We ran HSE06 ΔSCF on r2SCAN+rVV10 geometries on a Cl atom (in ClOS; bonded to S) of reacted SOCl2 (split into ClOS (on Si) and Cl (on Si)) on silicon (100) surface in the 2×1 reconstruction with one hydrogen atom bonded to each dimer atom (coverage 0.85 × 10¹⁴ cm⁻²) (remark: not checked against measurements; other products may be lower; less sure, as electrons probably drifted into a level that the hole pulls down) and found that its ΔEB(Cl 2p3/2) relative to S-bonded Cl in SOCl2 gas is -1.99 eV.
When a Cl atom (in ClMoO2; bonded to Mo) of the adsorbed product of the step O-H* + MoO2Cl2 → O-MoO2Cl* + HCl on OH/H-terminated Si0.5Ge0.5(100) (OH on Si and H on Ge of each dimer, alternating sides along the row) (coverage 0.82 × 10¹⁴ cm⁻²) is calculated with r2SCAN ΔSCF on r2SCAN+rVV10 geometries (remark: not checked against measurements; one random arrangement of the alloy; the product may have lower forms; less sure, as electrons probably drifted into a level that the hole pulls down), the ΔEB(Cl 2p3/2) relative to Mo-bonded Cl in MoO2Cl2 gas is -2.28 eV and the final-state component ΔE_final of the Cl 2p3/2 shift from Cl bonded to Mo in MoO2Cl2 gas is -1.74 eV.
We ran HSE06 ΔSCF on r2SCAN+rVV10 geometries on a Cl atom (in ClHSi; bonded to Si) of the adsorbed product of the step O-H* + O-SiHCl2* → (O)2SiHCl* + HCl (earlier: SiHCl3 binds at O-H and loses Cl as HCl) on amorphous SiO2 with 4.1 OH per nm² (coverage 0.69 per nm²) (remark: not checked against measurements; one small patch, and a learned potential made the glass; the surface is metastable, as it has a lower form; the product may have lower forms) and found that its ΔEB(Cl 2p3/2) relative to Si-bonded Cl in SiHCl3 gas is -0.62 eV.
We ran PBEsol ΔSCF on r2SCAN+rVV10 geometries on a Cl atom (bonded to Mo) of intact adsorbed MoOCl4 on bare Ir(111) (coverage 0.98 per nm²) (remark: not checked against measurements; partly dissociated, with a bond stretched by over 18%; at best metastable, as a reacted form is lower; a charge-transfer final state, so the main line may lie higher) and found that its Cl 2p3/2 binding energy shift relative to Cl bonded to Mo in gas-phase MoOCl4 (work function of the adsorbate-free surface added) is -2.40 eV.
We ran r2SCAN ΔSCF on r2SCAN+rVV10 geometries on a Cl atom (bonded to Si of the surface; one of 2 alike) of reacted WCl6 (split into Cl4W (on Ni and Si) and 2 × Cl (on Si)) on pristine NiSi(010) in the Pnma setting with b as the smallest lattice parameter (coverage 0.89 × 10¹⁴ cm⁻²) (remark: not checked against measurements; the thin slab distorts; the surface is metastable, as it has a lower form; other products may be lower) and found that its Cl 2p3/2 binding energy shift relative to Cl bonded to W in gas-phase WCl6 (work function of the adsorbate-free surface added) is -2.46 eV, its initial-state contribution to the Cl 2p3/2 core-level shift relative to Cl bonded to W in gas-phase WCl6, with the work function of the adsorbate-free surface added is -0.82 eV and its final-state component ΔE_final of the Cl 2p3/2 shift from Cl bonded to W in WCl6 gas, after addition of the work function of the surface without adsorbate is -1.64 eV.
When a Cl atom (bonded to Hf of the surface; accepting an H bond from O) of reacted Si2Cl6 (split into Cl5Si2 (on Hf and O) and Cl (on Hf)) on hydroxylated (-111) surface of monoclinic HfO2 with 2.3 terminal and 2.3 bridging OH groups per nm² (coverage 0.76 × 10¹⁴ cm⁻²) is calculated with HSE06 ΔSCF on r2SCAN+rVV10 geometries (remark: not checked against measurements; other products may be lower), the ΔEB(Cl 2p3/2) relative to Si-bonded Cl in Si2Cl6 gas is -3.76 eV.
We ran r2SCAN ΔSCF on r2SCAN+rVV10 geometries on a Cl atom (bonded to Ti, and to 3 Ru of the surface) of intact adsorbed TiCl4 on Ru(0001)-p(2×2)-O (θ = 1/4, hcp sites) (coverage 0.99 × 10¹⁴ cm⁻²) (remark: not checked against measurements; partly dissociated, with a bond stretched by over 18%; at best metastable, as a reacted form is lower; a bond of the surface opens) and found that its Cl 2p3/2 binding energy shift relative to Cl bonded to Ti in gas-phase TiCl4 (work function of the adsorbate-free surface added) is -1.95 eV, its initial-state contribution to the Cl 2p3/2 core-level shift relative to Cl bonded to Ti in gas-phase TiCl4, with the work function of the adsorbate-free surface added is 0.83 eV and its final-state component ΔE_final of the Cl 2p3/2 shift from Cl bonded to Ti in TiCl4 gas, after addition of the work function of the surface without adsorbate is -2.78 eV.
We ran HSE06 ΔSCF on r2SCAN+rVV10 geometries on a Cl atom (in Cl5Si2; bonded to Si, and to Al of the surface; Cl-Si 2.39 Å, Cl-surface Al 2.39 Å) of reacted Si2Cl6 (split into Cl5Si2 (on Al and O) and Cl (on Al)) on clean α-Al2O3(0001) (coverage 0.73 × 10¹⁴ cm⁻²) (remark: not checked against measurements; other products may be lower) and found that its ΔEB(Cl 2p3/2) relative to Si-bonded Cl in Si2Cl6 gas is -2.70 eV.
When a Cl atom (in Cl4HOSi2; bonded to Si; one of 4 alike) of the adsorbed product of the step O-Si(SiCl3)Cl2* + H2O → O-Si(SiCl3)Cl(OH)* + HCl (earlier: Si2Cl6 binds at O-H and loses Cl as HCl; SiCl3 = trichlorosilyl) on amorphous InGaZnO4 with 6.9 OH per nm² (coverage 0.86 per nm²) is calculated with HSE06 ΔSCF on r2SCAN+rVV10 geometries (remark: not checked against measurements; one small patch, and a learned potential made the glass; the surface is metastable, as it has a lower form; the product may have lower forms), the ΔEB(Cl 2p3/2) relative to Si-bonded Cl in Si2Cl6 gas is -1.27 eV.
We ran r2SCAN ΔSCF on r2SCAN+rVV10 geometries on a Cl atom (bonded to P; one of 2 alike) of intact adsorbed PCl3 on clean (110) surface of RuAl (coverage 1.00 × 10¹⁴ cm⁻²) (remark: not checked against measurements; at best metastable, as a reacted form is lower) and found that its Cl 2p3/2 binding energy shift relative to Cl bonded to P in gas-phase PCl3 (work function of the adsorbate-free surface added) is -2.73 eV, its initial-state contribution to the Cl 2p3/2 core-level shift relative to Cl bonded to P in gas-phase PCl3, with the work function of the adsorbate-free surface added is -0.17 eV and its final-state component ΔE_final of the Cl 2p3/2 shift from Cl bonded to P in PCl3 gas, after addition of the work function of the surface without adsorbate is -2.56 eV.
We ran r2SCAN ΔSCF on r2SCAN+rVV10 geometries on a Cl atom (bonded to 3 Mo of the surface) of adsorbed atomic Cl on adsorbate-free Mo(110) (coverage 0.89 × 10¹⁴ cm⁻²) (remark: not checked against measurements) and found that its Cl 2p3/2 binding energy shift relative to Cl bonded to H in gas-phase HCl (work function of the adsorbate-free surface added) is -3.40 eV, its initial-state contribution to the Cl 2p3/2 core-level shift relative to Cl bonded to H in gas-phase HCl, with the work function of the adsorbate-free surface added is 0.96 eV and its final-state component ΔE_final of the Cl 2p3/2 shift from Cl bonded to H in HCl gas, after addition of the work function of the surface without adsorbate is -4.36 eV.
When a Cl atom (bonded to Si of the surface) of the adsorbed product of the step HfCl4 → HfCl3* + Cl* on bare β-Si3N4(0001) (coverage 0.67 per nm²) is calculated with HSE06 ΔSCF on r2SCAN+rVV10 geometries (remark: not checked against measurements; the surface is metastable, as it has a lower form; the product may have lower forms), the ΔEB(Cl 2p3/2) relative to Hf-bonded Cl in HfCl4 gas is -1.89 eV.
When a Cl atom (bonded to W, and to Al of the surface; one of 4 alike) of intact adsorbed WCl5 on clean (110) surface of NiAl (coverage 1.08 × 10¹⁴ cm⁻²) is calculated with PBEsol ΔSCF on r2SCAN+rVV10 geometries (remark: not checked against measurements), the Cl 2p3/2 binding energy shift relative to Cl bonded to H in gas-phase HCl (work function of the adsorbate-free surface added) is -3.93 eV.
We ran r2SCAN ΔSCF on r2SCAN+rVV10 geometries on a Cl atom (bonded to Al, and to Ti of the surface; one of 3 alike) of intact adsorbed AlCl3 on pristine (001) facet of C54-type TiSi2 (coverage 0.64 × 10¹⁴ cm⁻²) (remark: not checked against measurements; the thin slab distorts; the surface is metastable, as it has a lower form; at best metastable, as a reacted form is lower; a bond of the surface opens) and found that its Cl 2p3/2 binding energy shift relative to Cl bonded to Al in gas-phase AlCl3 (work function of the adsorbate-free surface added) is -3.39 eV, its initial-state contribution to the Cl 2p3/2 core-level shift relative to Cl bonded to Al in gas-phase AlCl3, with the work function of the adsorbate-free surface added is -0.60 eV and its final-state component ΔE_final of the Cl 2p3/2 shift from Cl bonded to Al in AlCl3 gas, after addition of the work function of the surface without adsorbate is -2.79 eV.
We ran r2SCAN ΔSCF on r2SCAN+rVV10 geometries on a Cl atom (bonded to Al of the surface) of reacted SiMe3Cl (split into C3H9Si (on Al and N) and Cl (on Al)) on clean (10-10) surface of AlN (coverage 1.08 × 10¹⁴ cm⁻²) (remark: not checked against measurements; other products may be lower) and found that its Cl 2p3/2 core-level shift vs. Si-bonded Cl in gaseous Me3SiCl is -1.84 eV, its initial-state part of the Cl 2p3/2 shift (relative to Cl bonded to Si in gaseous SiMe3Cl) is -0.50 eV and its final-state (screening) part of the Cl 2p3/2 shift (relative to Cl bonded to Si in gaseous SiMe3Cl) is -1.34 eV.
We ran RPBE ΔSCF on r2SCAN+rVV10 geometries on a Cl atom (bonded to 3 W of the surface; one of 3 alike) of reacted SiCl4 (split into ClSi (on W) and 3 × Cl (on W)) on adsorbate-free W(110) (coverage 0.88 × 10¹⁴ cm⁻²) (remark: not checked against measurements; other products may be lower) and found that its Cl 2p3/2 binding energy shift relative to Cl bonded to Si in gas-phase SiCl4 (work function of the adsorbate-free surface added) is -2.34 eV.